Calculated properties

| Crystal | Space group | Case | Method | Theoretical band gap [eV] |
|---|---|---|---|---|
| Ga2TeSe | - | 2D sheet, ε = +4.5% along the shortest lattice translation, zero transverse strain | HSE06 | 1.77 |
| TiMoRu2N2 | P4mm | - | revPBE | 0.00 |
| Sc3GaN4 | R-3m | - | PBE | 0.36 |
| GaInBN3 | P3m1 | - | mBJ | 1.56 |